Calculated properties

With PBEsol on r2SCAN geometries, we obtain for interstitial Mg in amorphous SiO2 (averaged over the lowest-energy site in each cell) (remark: not checked against measurements; a learned potential made the glass) a transition level above valence band (+2/0) of 3.06 eV.

Calculations on grain boundary self-diffusion along the (10-11)[1-210] symmetric tilt boundary in hcp Ti with DFT-PBEsol (remark: the same calculation in r2SCAN missed its lab check; not relaxed in its magnetic state) yield a formation energy of the Ti vacancy of 1.30 eV.

Calculations on Rh(CH3)(PF3)2* → Rh(PF3)2* + CH3* on Rh(111) with rev-vdW-DF2 (remark: this method puts whole depositions too far uphill) yield a reaction energy (each species adsorbed separately) of -0.07 eV.

With RPBE-D3//r2SCAN+rVV10, we obtain for pyridine adsorbed on hydroxylated bixbyite In2O3(111), with 3.4 bridging OH per nm² (associative (non-dissociative) adsorption at 0.56 nm⁻²) (remark: not checked against measurements) an adsorption energy (negative if bound) of -0.89 eV.

Calculations on *SiHN(CH3)2 → *SiN(CH3)2 + *H on t-MoSi2(112) (tetragonal phase, Si-terminated) with harmonic transition-state theory on RPBE//rev-vdW-DF2 (remark: a lower path, on which other bonds change too, may exist; the barrier may be too low, as DFT didn't follow the whole path) yield a log10 of the backward rate constant in s⁻¹ (300 °C, per site at unit coverages) of 8.4.

With ωB97M-V//ωB97X-D3(BJ), we obtain for the gas-phase dissociative ionization e⁻ + Te(tBu)F → Te(tBu) + F⁺ + 2 e⁻ (remark: not checked against measurements) a thermochemical threshold energy at 0 K of 21.04 eV.

Calculations on the reaction CH2* + O* → CH* + OH* on Cu(111) with r2SCAN+rVV10//rev-vdW-DF2 (remark: not checked against measurements) yield a reaction energy (each species adsorbed separately) of -0.14 eV.

Calculations on the reaction [S]* + HfCl4 → Cl* + [S]HfCl3* at a full inhibitor layer of butanethiol (bound by BuSH → C4H9* + S* + ½ H2; 2.7 per nm²) on bare W(110) (1.48 nm² cell) with rev-vdW-DF2//r2SCAN+rVV10 (remark: not checked against measurements; an unconfirmed saddle; the top may be a constrained point on the way into the layer) yield a transition-state energy (relative to the separated reactants) of -0.19 eV and an activation barrier (from the adsorbed state) of 0.33 eV.

With LAK on r2SCAN geometries, we obtain for GaAs (F-43m) with Cd on 6.25% of the Ga sites (1.4×10²¹ cm⁻³) (periodic array of neutral dopants, at the undoped r2SCAN lattice, no spin-orbit coupling) (remark: not checked against measurements) a Fermi level below the valence band edge (undoped host with as many holes in rigid bands) of 0.342 eV and a density of states at the Fermi level (undoped host with as many holes in rigid bands) of 6.5e+21 per eV per cm³.

With PBEsol on r2SCAN+rVV10 geometries, we obtain for CaTiO3 perovskite ((110) film clamped to the lattice of SrRuO3, space group Pna21, pseudocubic axes a ≤ b) (remark: not checked against measurements) a mean Born effective charge of O along a of -3.07 e, a mean Born effective charge of O along b of -3.07 e and a mean Born effective charge of O along c of -2.83 e.

With a collision-limit estimate on ωB97M(2)//PBE0-D3(BJ), we obtain for the gas-phase reaction Zr(OMe)4(py) → Zr(OMe)4 + pyridine (py: pyridine) (remark: not checked against measurements) a log10 of an upper bound on the high-pressure rate constant in s⁻¹ (200 °C) of 11.4 and a log10 of an upper bound on the high-pressure rate constant in s⁻¹ (300 °C) of 12.5.

With HSE06 on r2SCAN+rVV10 geometries, we obtain for m-phase ZrO2 (P21/c) with a cerium content of 6.25% of all cations (ε_xx = ε_yy = +1% referred to the polar phase's (001) plane, this phase's own lowest-energy orientation, one SQS realization, Zr30Ce2O64) (remark: not checked against measurements) an energy relative to the polar Pca21 film of -44.3 meV per formula unit.

Calculations on HfO2, tetragonal, S.G. P42/nmc, cation sites 6.25% La and 6.25% Ta (ε_xx = ε_yy = -2% referred to the polar phase's (001) plane, this phase's own lowest-energy orientation, one SQS realization, Hf28La2Ta2O64) with DFT-r2SCAN (remark: not checked against measurements; the tetragonal cell is distorted, and is tetragonal only on average) yield a shortest edge of the pseudocubic cell of 4.968 Å, a middle edge of the pseudocubic cell of 5.168 Å and a longest edge of the pseudocubic cell of 5.355 Å.

With HISS, we obtain for an O vacancy with added H near the interface of amorphous Al2O3 on amorphous InGaZn4O7 (0.2 Å into the amorphous InGaZn4O7 from interface 2) (remark: one site in one model; a lower structure may be missing; the passivant doesn't stay bonded at the defect; includes a wider rearrangement of the stack; not checked against measurements) a binding energy (positive if bound) relative to a free H atom (Fermi level at the VBM of amorphous InGaZn4O7) of 6.25 eV and a binding energy (positive if bound) relative to a free H atom (Fermi level at mid-gap of amorphous InGaZn4O7) of 4.55 eV.

With RPBE, we obtain for a C interstitial defect (C_i) in titanium monosilicide in Pnma (remark: not checked against measurements) a formation energy relative to that of C's most stable site (extreme Ti-rich limit, where a native defect costs no energy) of 1.60 eV, a formation energy relative to that of C's most stable site (extreme Si-rich limit, where a native defect costs no energy) of 0.00 eV and a formation energy relative to that of C's most stable site (chemical potentials midway between their two extremes) of 0.00 eV.

Calculations on an isolated neutral Ni–Nb atom pair (lowest electronic state located, positive if the negative end points away from Nb) with scalar-relativistic r2SCAN yield a dipole moment (2 Å apart) of 1.83 D.

With transition-state theory on rev-vdW-DF2//r2SCAN+rVV10, we obtain for the reaction Ru(EtCp)(dmpd) → C14H19Ru* + H* (by C-H scission; Ru(EtCp)(dmpd) = (2,4-dimethylpentadienyl)(ethylcyclopentadienyl)ruthenium) on clean (0001) surface of ruthenium (10 Pa gas pressure, 1.01 nm² cell) (remark: this method missed its lab check on sticking probabilities; a lower path may exist; assumes that the H is carried off; crowded by its periodic images; the adsorbed molecule has a nearly broken bond) a log10 of the net rate per site in s⁻¹, ignoring competing reactions (150 °C) of -4.2, a log10 of the net rate per site in s⁻¹, ignoring competing reactions (250 °C) of -0.6, a log10 of the net rate per site in s⁻¹, ignoring competing reactions (350 °C) of 1.8 and a log10 of the net rate per site in s⁻¹, ignoring competing reactions (450 °C) of 3.5.

Calculations on InP (F-43m) with Si on 6.25% of the P sites (1.2×10²¹ cm⁻³) (periodic array of neutral dopants, at the undoped r2SCAN+rVV10 lattice) with DFT-r2SCAN (remark: the same calculation in HSE06 missed its lab check) yield a change from spin-orbit coupling in the optical effective mass (undoped host with as many holes in rigid bands) of 4 %.

With DFT-r2SCAN, we obtain for a W interstitial defect (W_i) in 3C-silicon carbide in F-43m (remark: this charge state isn't settled) a distance from the W atom to its nearest neighbour, C (charge +2) of 1.84 Å.

Calculations on a surface Al atom (bonded to 4 N, and to Al of the adsorbate; 1.0 Å below the adsorbate-free surface's top heavy atom) beside reacted AlMe2Cl (split into CH3AlCl (on Al and N) and CH3 (on Al)) on clean AlN(10-10) (1.08 nm⁻² coverage) with PBEsol ΔSCF on r2SCAN+rVV10 geometries (remark: its lab check passed, but had no case like this; its calibration, in a metal, may not carry over; other products may be lower) yield a core-level Al 2p3/2 binding energy (from the vacuum level of the adsorbate-free surface, calibrated to one measured line) of 77.63 eV.

Calculations on the initial uptake of tricarbonyl(trimethylenemethane)ruthenium after the inhibitor acetylacetone (enol) (100 Pa; a full layer wherever it stays) on bare Mo(110) surface relative to amorphous SiO2 with 4.1 OH nm⁻² (under 10 Pa of precursor) with transition-state theory on r2SCAN+rVV10 (no better than guessing on published processes) (remark: this method missed its lab check on sticking probabilities; first steps on ideal surfaces, not a film's selectivity; one patch of a glass that a learned potential made; the limits are for a further step that takes 1 s or no time; the reference surface relaxed to a lower form; the slab has a lower form; this approach missed its lab check on selectivity; uptake on Mo(110) may be too high) yield a lower limit of log10 of the uptake rate on Mo(110) over that on SiO2 (250 °C) of -21.0, a lower limit of log10 of the uptake rate on Mo(110) over that on SiO2 (350 °C) of -17.8, a upper limit of log10 of the uptake rate on Mo(110) over that on SiO2 (250 °C) of -19.5 and a upper limit of log10 of the uptake rate on Mo(110) over that on SiO2 (350 °C) of -14.5.

Calculations on the reaction Ir(EtCp)(cod)* + O* → Ir(cyclo[CCH2CH2CHCHCH2CH2CH])(EtCp)* + OH* on Ir(111) (cod: 1,5-cyclooctadiene) with optB88-vdW//rev-vdW-DF2 (remark: the same calculation in rev-vdW-DF2 missed its lab check; a lower path, on which other bonds change too, may exist) yield an activation barrier from the separately adsorbed reactants of 1.01 eV.

With DFT-r2SCAN, we obtain for Co on Ga's site in ZnInGaO4 in R3m (remark: this charge state isn't settled) a distance from the Co atom to its nearest neighbour, O (charge 0) of 1.87 Å and a displacement of the Co atom from the lattice site (charge 0) of 0.06 Å.

With DFT-r2SCAN, we obtain for a Sn atom occupying a Zn lattice site neighboring a N atom occupying an O lattice site (Sn_Zn–N_O) in B4 zinc(II) oxide (q = +1) a Bader charge of Zn (mean over 4 atoms 3.5 Å from the defect's centre) of 1.27 e, a Bader charge of O (mean over 2 atoms 3.8 Å from the defect's centre) of -1.27 e and a Bader charge of O (mean over 2 atoms 4.0 Å from the defect's centre) of -1.27 e.